DFT results

NbAlC2 (space group No. 156); PET-OMat-S (machine-learned potential) (remark: doubtful); E_form: 0.02 eV per atom
BaMg3S4 (space group Pm-3m); GGA-PBE; E_form: -1.27 eV per atom